Computed values

monoclinic HfO2 (P21/c), Ti on Hf's site next to interstitial Li, charge -1, spin 1, about C1 symmetry, nucleus: O with 1 Li at 2.14 Å, 3 Hf at 2.16 to 2.22 Å and 1 Ti at 2.29 Å, 2.29 Å from the atom with the most spin / PBEsol on HSE06 geometries / a_iso(¹⁷O): 1.53 MHz / A_dip(¹⁷O) (A∥ = A_iso + 2A_dip): -0.93 MHz / ¹⁷O quadrupolar coupling constant CQ: 0.70 MHz / Voronoi spin population of the atom: 0.031 electrons
alpha-Al2O3, point defect Nb_Al, charge -1, spin 3/2, about C3 symmetry, nucleus: O with 3 Al at 1.81 to 1.98 Å and 1 Nb at 2.16 Å, 2.16 Å from the atom with the most spin, mean of 3 alike / r2SCAN on HSE06 geometries (remark: in a test radical the isotropic part was over 25% off the all-electron value) / a_iso(¹⁷O): -3.85 MHz / A_dip(¹⁷O) (A∥ = A_iso + 2A_dip): 1.19 MHz